Calculated properties

## SrSiO3 in P212121
GGA-PBEsol results
remark: doubtful
hole mass (harmonic mean over directions): 3.577 m_e

## Ga2TaNbO8 in Cm
LDA results
remark: doubtful
hole mass (harmonic mean over directions): 2.872 m_e

## AlB2P2As in I-4m2
r²SCAN results
hole mass (harmonic mean over directions): 0.288 m_e

## Al2InGaTe2SeS in Cm
rVV10 results
hole mass (harmonic mean over directions): 0.307 m_e
shear modulus (Hill average): 12.89 GPa
Young's modulus (Hill average): 33.21 GPa
highest zone-centre vibration of the computed cell: 352.2 cm⁻¹
energy of mixing from In3GaTe2SeS and Al3GaTe2SeS in the Cm structure: -8.178 meV/atom
Poisson's ratio (Hill average): 0.288

## PbZn3Se2Te2 in Cm
GGA-PBEsol results
hole mass (harmonic mean over directions): 0.572 m_e
highest zone-centre vibration of the computed cell: 213.4 cm⁻¹

## Al2S2Se in Imm2
r²SCAN results
hole mass (harmonic mean over directions): 0.822 m_e

## AgGaP2S6 in C2
LDA results
hole mass (harmonic mean over directions): 0.714 m_e

## InGa3Al2Sb6 in Pmm2
r²SCAN results
hole mass (harmonic mean over directions): 0.109 m_e

## CsBiSTe in R3m
r2SCAN+SOC results
remark: doubtful
hole mass (harmonic mean over directions): 0.368 m_e

## MgAlNS in P4/mmm
r²SCAN results
hole mass (harmonic mean over directions): 0.336 m_e

## BeCd2HgTe4 in I-42m
LDA results
hole mass (harmonic mean over directions): 0.160 m_e
shear modulus (Hill average): 19.51 GPa
Young's modulus (Hill average): 51.81 GPa
elastic constant C11: 66.42 GPa
elastic constant C12: 41.83 GPa
elastic constant C13: 41.86 GPa

## ordered TlCd0.5Zn0.5F3 in Fm-3m
HLE17 results
remark: doubtful
hole mass (harmonic mean over directions): 2.647 m_e